La2YSb2 in P4/mbm, (100) surface, 12.5 Å film | PBEsol | γ_surf: 1.27 J m⁻²
TiPt4 (100) surface in Imma, film thickness 7.9 Å | vdW-DF-cx (remark: doubtful: it includes the strain energy of another functional's geometry) | γ_surf: 2.71 J m⁻²
MgTiIrGa (110) surface in F-43m, film thickness 15.3 Å | MACE-MPA-0+D3(BJ) (machine-learned potential) | γ_surf: 2.08 J m⁻²
InPd4Sb3 (100) surface in Imm2, film thickness 8.1 Å | PBEsol | γ_surf: 1.01 J m⁻²
hexagonal Gd2O2S in P-3m1, (10-11) surface, 5.9 Å film | MACE-MPA-0 (machine-learned potential) | γ_surf: 1.47 J m⁻²
VSnS4 (001) surface in P2_1/c, film thickness 12.4 Å | PBEsol | γ_surf: 0.36 J m⁻²
CsSrBiBr6 in P312, (11-20) surface, 3.8 Å film | HISS (remark: doubtful: it includes the strain energy of another functional's geometry) | γ_surf: 0.18 J m⁻²
Pb4SnSSe4 in R3m, (11-20) surface, 8.5 Å film | PET-MAD-S 1.6 (machine-learned potential) | γ_surf: 0.24 J m⁻²
Nb2Ru in P-3m1, (10-10) surface, 7.8 Å film | HSE06 (remark: doubtful: it includes the strain energy of another functional's geometry) | γ_surf: 2.92 J m⁻²
In2GaAlSe6 (001) surface in C2/c, film thickness 7.9 Å | PBEsol | γ_surf: 0.42 J m⁻²
CuGe2As3 in Cc, (010) surface, 5.9 Å film | vdW-DF2 (remark: doubtful: it includes the strain energy of another functional's geometry) | γ_surf: 0.57 J m⁻²
Y2NiIn (110) surface in P4/mmm, film thickness 7.2 Å | MACE-MPA-0 (machine-learned potential) | γ_surf: 0.92 J m⁻²
Zr2RuPd in P4/mmm, (110) surface, 6.8 Å film | WC (remark: doubtful: it includes the strain energy of another functional's geometry) | γ_surf: 1.72 J m⁻²
FePt (100) surface in C2/m, film thickness 17.3 Å | PBEsol | γ_surf: 2.02 J m⁻²
Pb2SeO4F2 (001) surface in C2/c, film thickness 8.3 Å | TM (remark: doubtful: it includes the strain energy of another functional's geometry) | γ_surf: 0.38 J m⁻²
Au2Al (110) surface in Fm-3m, film thickness 4.2 Å | HSE06 (remark: doubtful: it includes the strain energy of another functional's geometry) | γ_surf: 0.81 J m⁻²
CaMgY2 (110) surface in P4/mmm, film thickness 5.3 Å | WC (remark: doubtful: it includes the strain energy of another functional's geometry) | γ_surf: 0.89 J m⁻²
Sc3Pd7 in C2/m, (100) surface, 14.1 Å film | r²SCAN+SOC (remark: doubtful: it includes the strain energy of another functional's geometry) | γ_surf: 1.52 J m⁻²
La2AsSe (110) surface in P4/mmm, film thickness 15.2 Å | PBEsol | γ_surf: 0.62 J m⁻²
TiPt5 (100) surface in Cmmm, film thickness 7.7 Å | MEAM (force field) | γ_surf: 2.64 J m⁻²
Nb5Mo4Ru (110) surface in P4/mmm, film thickness 6.8 Å | PBEsol | γ_surf: 2.91 J m⁻²
Sr2MgPt2Sn3 (010) surface in Cm, film thickness 8.8 Å | vdW-DF3-opt1 (remark: doubtful: it includes the strain energy of another functional's geometry) | γ_surf: 1.03 J m⁻²
KLi2Sb (100) surface in Pmmn, film thickness 14.2 Å | HSE06 | γ_surf: 0.51 J m⁻²
Sr2RuH6 (110) surface in Fm-3m, film thickness 5.3 Å | HISS (remark: doubtful: it includes the strain energy of another functional's geometry) | γ_surf: 0.72 J m⁻²
Li4BaAs2 in R-3m, (11-20) surface, 11.1 Å film | HISS (remark: doubtful: it includes the strain energy of another functional's geometry) | γ_surf: 0.76 J m⁻²
Sr2Ag (001) surface in C2/m, film thickness 15.0 Å | rev-vdW-DF2 (remark: doubtful: it includes the strain energy of another functional's geometry) | γ_surf: 0.53 J m⁻²
Ag5Se4 in I4/m, (101) surface, 11.8 Å film | BEEF-vdW (remark: doubtful: it includes the strain energy of another functional's geometry) | γ_surf: 0.10 J m⁻²
NbRu5Si4 (110) surface in P4/mmm, film thickness 8.2 Å | PET-OMAD-S (machine-learned potential) | γ_surf: 2.15 J m⁻²
LaAuZn2In in I-4m2, (100) surface, 6.5 Å film | r2SCAN | γ_surf: 1.03 J m⁻²
ScBiSe in P4/nmm, (110) surface, 8.1 Å film | PET-OMAD-S (machine-learned potential) | γ_surf: 0.48 J m⁻²
Ta3W2Mo3 (010) surface in Immm, film thickness 6.7 Å | r²SCAN+SOC (remark: doubtful: it includes the strain energy of another functional's geometry) | γ_surf: 3.22 J m⁻²
NaO2Cl (100) surface in C2/c, film thickness 11.6 Å | LDA (remark: doubtful: it includes the strain energy of another functional's geometry) | γ_surf: 0.28 J m⁻²